Calculated properties

We ran LAK on r2SCAN geometries on a Ga atom (bonded to 5 O; 3.50 Å from the defect) at interstitial H (charge -1; as H on metal; nearest metals Zn at 1.6 Å, In at 2.1 Å, Zn at 2.1 Å, Ga at 3.0 Å and In at 3.2 Å) in amorphous InGaZnO4 of low density (4.75 g/cm³) (remark: such values missed their lab check; a learned potential made the glass; usually not the lowest form at this charge) and found that its ⁷¹Ga QCC (C_Q) is 4.7 MHz. When a Ga atom (bonded to 4 O; 3.98 Å from the defect) at interstitial H (charge -1; as H on metal; nearest metals Ga at 1.6 Å, Ga at 2.1 Å, Ga at 2.8 Å, Ga at 2.8 Å and Ga at 3.5 Å) in Ga2O3 (amorphous) is calculated with LAK on r2SCAN geometries (remark: such values missed their lab check; a learned potential made the glass; usually not the lowest form at this charge), the ⁷¹Ga QCC (C_Q) is 11.5 MHz. When a Ga atom (bonded to 5 O; 2.55 Å from the defect) at interstitial H (charge +1; as a hydroxyl; nearest metals Ga at 2.4 Å, Zn at 2.5 Å, Ga at 2.5 Å, Ga at 2.8 Å and In at 2.9 Å) in amorphous In-Ga-Zn-O (In:Ga:Zn = 2:2:1) is calculated with r²SCAN (remark: such values missed their lab check; a learned potential made the glass; includes a lasting rearrangement of the glass), the ⁷¹Ga QCC (C_Q) is 15.5 MHz and the asymmetry parameter of the nuclear quadrupole interaction is 0.20. When a Ga atom (bonded to 6 O; 3.74 Å from the defect) at an O vacancy holding one H (charge -1; as H on metal; the missing O was bonded to 3 In and 1 Ga; nearest metals Ga at 1.7 Å, In at 1.8 Å, In at 2.5 Å, Ga at 3.6 Å and Ga at 3.7 Å) in amorphous In-Ga-O with In:Ga = 1:1 is calculated with HSE06 on r2SCAN geometries (remark: such values missed their lab check; a learned potential made the glass; metals trap two of the electrons, and in HSE06 such forms are almost never as stable as charge +1), the ⁷¹Ga QCC (C_Q) is -15.2 MHz. We ran LAK on r2SCAN geometries on a Ga atom (bonded to 5 O at 1.86 to 2.05 Å) in amorphous In-Ga-Zn-O (In:Ga:Zn = 3:1:2) (melt-quench model no. 5, without defects) (remark: such values missed their lab check; a learned potential made the glass) and found that its ⁷¹Ga QCC (C_Q) is -18.7 MHz. When a Ga atom (bonded to 4 O; 2.25 Å from the defect) at interstitial H (charge -1; as H on metal; nearest metals Ga at 1.6 Å, Ga at 2.3 Å, Zn at 2.6 Å, Zn at 3.1 Å and Zn at 3.3 Å) in amorphous In-Ga-Zn-O (In:Ga:Zn = 1:3:6) is calculated with LAK on r2SCAN geometries (remark: such values missed their lab check; a learned potential made the glass; usually not the lowest form at this charge), the ⁷¹Ga QCC (C_Q) is -21.6 MHz. We ran r²SCAN on a Ga atom (bonded to 5 O at 1.87 to 2.11 Å) in amorphous In-Ga-Zn oxide (In:Ga:Zn = 1:4:1) (defect-free, quenched sample 2) (remark: such values missed their lab check; a learned potential made the glass) and found that its ⁷¹Ga QCC (C_Q) is -14.4 MHz and its asymmetry parameter of the nuclear quadrupole interaction is 0.59. When a Ga atom (bonded to 4 O; 3.12 Å from the defect) at interstitial H (charge +1; as a hydroxyl; nearest metals In at 2.6 Å, In at 2.7 Å, In at 2.8 Å, Ga at 2.8 Å and In at 3.0 Å) in amorphous In-Ga-Zn-O (In:Ga:Zn = 3:1:1) is calculated with HSE06 on r2SCAN geometries (remark: such values missed their lab check; a learned potential made the glass), the ⁷¹Ga QCC (C_Q) is 11.1 MHz. When a Ga atom (bonded to 5 O; 3.81 Å from the defect) at an O vacancy (charge +2; the missing O was bonded to 2 Ga and 2 Zn; nearest metals Ga at 2.2 Å, Ga at 2.4 Å, Zn at 2.5 Å, Zn at 2.7 Å and Ga at 3.0 Å) in amorphous Ga-Zn-O with Ga:Zn = 5:1 is calculated with HSE06 on r2SCAN geometries (remark: such values missed their lab check; a learned potential made the glass; includes a lasting rearrangement of the glass), the ⁷¹Ga QCC (C_Q) is -11.4 MHz. When a Ga atom (bonded to 4 O at 1.84 to 1.86 Å) in amorphous In-Ga-Zn-O (In:Ga:Zn = 1:3:2) (melt-quench model no. 4, without defects) is calculated with r2SCAN with semicore states (remark: such values missed their lab check; a learned potential made the glass), the ⁷¹Ga QCC (C_Q) is 7.7 MHz. We ran LAK on r2SCAN geometries on a Ga atom (bonded to 4 O at 1.83 to 1.86 Å) (the higher in coupling of 2 such) in amorphous In-Ga-Zn-O (In:Ga:Zn = 2:3:1) (melt-quench model no. 1, without defects) (remark: such values missed their lab check; a learned potential made the glass) and found that its ⁷¹Ga QCC (C_Q) is 10.5 MHz. We ran HSE06 on r2SCAN geometries on a Ga atom (neighbours O at 1.86, 1.87, 1.91, 1.92 and 2.18 Å; nearest metal Zn at 2.85 Å; 2.5 Å from the defect) at interstitial H (charge +1; as a hydroxyl; nearest metals Zn at 2.4 Å, Ga at 2.5 Å, In at 2.6 Å, In at 2.7 Å and In at 2.7 Å) in amorphous In-Ga-Zn-O (In:Ga:Zn = 2:1:1) (remark: such values missed their lab check; a learned potential made the glass) and found that its ⁷¹Ga QCC (C_Q) is -16.7 MHz and its asymmetry parameter of the nuclear quadrupole interaction is 0.32. When a Ga atom (bonded to 5 O; 3.59 Å from the defect) at interstitial H (charge +1; as a hydroxyl; nearest metals In at 2.3 Å, In at 2.6 Å, Zn at 2.6 Å, In at 2.6 Å and In at 2.8 Å) in amorphous In-Ga-Zn-O (In:Ga:Zn = 4:1:1) is calculated with r²SCAN (remark: such values missed their lab check; a learned potential made the glass), the ⁷¹Ga QCC (C_Q) is 6.2 MHz and the asymmetry parameter of the nuclear quadrupole interaction is 0.20. We ran HSE06 on r2SCAN geometries on a Ga atom (bonded to 4 O; 3.20 Å from the defect) at interstitial H (charge +1; as a hydroxyl; nearest metals In at 2.7 Å, Ga at 2.9 Å, In at 2.9 Å, Ga at 3.2 Å and Ga at 3.3 Å) in amorphous In-Ga-Zn oxide (In:Ga:Zn = 1:2:1) (remark: such values missed their lab check; a learned potential made the glass; includes a lasting rearrangement of the glass) and found that its ⁷¹Ga QCC (C_Q) is 15.6 MHz. We ran HSE06 on r2SCAN geometries on a Ga atom (bonded to 4 O; to 5 O without the defect; 2.26 Å from the defect) at an O vacancy (charge 0; the missing O was bonded to 3 Ga; nearest metals Ga at 1.5 Å, Ga at 1.6 Å, Ga at 2.3 Å, In at 3.1 Å and Ga at 3.4 Å) in amorphous In-Ga-O with In:Ga = 1:5 (remark: such values missed their lab check; a learned potential made the glass) and found that its ⁷¹Ga QCC (C_Q) is 22.6 MHz.